DFT results

formula, symmetry, system, method, remark, result
YScInN3, P3m1, +2.4% shear strain between [11-20] and [0001], DFT-PBE, -, theoretical smallest direct gap 2.048 eV
RbNbNCl, "P-6m2, hexagonal", -, DFT-PBEsol, "doubtful: the k-mesh, or the interpolation on it, may be too coarse", density of states within about 0.2 eV of the Fermi level 0.634 states/eV per atom
FeCoNi, "P3m1, trigonal", -, DFT-PBEsol, -, density of states within about 0.2 eV of the Fermi level 1.237 states/eV per atom; mean Fermi velocity 2.434 10⁵ m/s; spin polarisation near the Fermi level -70.09 %; largest spin moment on one atom 2.502 μB
Cu2AsCl, P3m1, -1% biaxial strain in the (0001) plane, MACE-MPA-0 (machine-learned potential), -, "energy relative to the unstrained cell 0.705 meV/atom; mean in-plane stress, positive in tension -0.657 GPa"